Computed values

rev-vdW-DF2 run on CNC(CH3)(O)NC adsorbed on Ni(111) finished: Bader net charge Q_ads = -1.16 e, adsorbate-induced work function change, one adsorbate per 0.85 nm² = 0.02 eV, highest adsorbate normal-mode frequency (harmonic approximation) = 3061 cm-1
PBEsol ΔSCF on r2SCAN+rVV10 geometries run on bare Ir(111) surface, O atom (in C4MoO4; bonded to C; O-C 1.14 Å; one of 2 alike) of reacted Mo(CO)6 (split into C4MoO4 (on Ir) and 2 × CO (on Ir)), coverage 0.98 per nm² (remark: its lab check passed, but had no case like this; other products may be lower) finished: binding energy of the O 1s photoemission line (zero at the Fermi level, calibrated using one measured line) = 532.00 eV